Calculated properties

Task: estimate the r2SCAN+rVV10 result for a Cl atom (bonded to Al of the surface; accepting 2 H bonds from O) of reacted SiMe3Cl (split into C3H9Si (on O) and Cl (on Al)) on hydroxylated (1-102)-oriented α-Al2O3 slab with 4.1 singly coordinated and 4.1 bridging OH groups per nm² (surface concentration Γ = 0.82 nm⁻²) (remark: other products may be lower).
Answer: length of the Cl-Al bond to the substrate 2.31 Å, shortest HB length rHB (H to acceptor, accepted from O–H) 1.86 Å and height h above the top non-H atom of the adsorbate-free slab 0.7 Å